r2SCAN+rVV10+SOC predicts that NaLiPbGeS4 [I-4, No. 82] has a CBM effective mass of 0.58 m0.
AK13 gives Ba2Sr2As2O [I4/mmm, No. 139] a CBM effective mass of 0.40 m0.
LDA predicts that Na2InNbO4 [I-42m, No. 121] has a CBM effective mass of 0.61 m0.
HLE16 gives Rb2PdF2IBr [Pm] (remark: doubtful) a CBM effective mass of 1.43 m0.
HSE06+D3(BJ) gives BiSb3S4F4 [Pm] a CBM effective mass of 0.47 m0.
r2SCAN gives ScNbO4 (scandium niobate) [C2/m, No. 12] a CBM effective mass of 1.03 m0.
TM gives ScPtP [F-43m] (remark: doubtful: the gap is so narrow that the bands may be inverted) a CBM effective mass of 0.07 m0.
mBJ predicts that Pb2CdS3 [Immm] (remark: doubtful) has a CBM effective mass of 0.31 m0.
r2SCAN gives MgAl2Se4 [Fd-3m, No. 227] a CBM effective mass of 0.36 m0.
HISS predicts that Al4BNP4 [R3m] has a CBM effective mass of 0.35 m0.
rVV10 predicts that Pb4Be2S3Se3 [C2/m, No. 12] has a CBM effective mass of 0.24 m0.
LDA predicts that CaPdF6 [Fm-3m, No. 225] (remark: doubtful) has a CBM effective mass of 1.57 m0.
SCAN predicts that CaTaNO2 [P4mm] has a CBM effective mass of 0.61 m0.
PBEsol gives Nb2Co2GaBi [I-42d, No. 122] (remark: doubtful: two programs disagree under PBEsol) a CBM effective mass of 0.27 m0.
r2SCAN gives CsPbInCl6 [P312, No. 149] a CBM effective mass of 1.24 m0.
HSE06 gives Mg3STe2 [Imm2, No. 44] a CBM effective mass of 0.22 m0.
PBEsol predicts that Rb2ScInBr6 [R-3, No. 148] (remark: doubtful) has a CBM effective mass of 0.99 m0.
mTASK predicts that SrCdO2 [R-3m, No. 166] has a CBM effective mass of 0.34 m0.
MS0 predicts that Li5PSe [P4/mmm, No. 123] has a CBM effective mass of 0.47 m0.
r2SCAN+SOC gives Pb4CdSTe4 [R-3m, No. 166] (remark: doubtful: the gap is so narrow that the bands may be inverted) a CBM effective mass of 0.08 m0.
vdW-DF3-opt2 predicts that MgCdI2 [P63/mmc] has a CBM effective mass of 0.38 m0.
r2SCAN gives RbHgScF6 [P312] a CBM effective mass of 0.92 m0.
r2SCAN gives InB3N4 [P-43m, No. 215] a CBM effective mass of 0.82 m0.
PBEsol predicts that MoWO6 [P-1] has a CBM effective mass of 0.72 m0.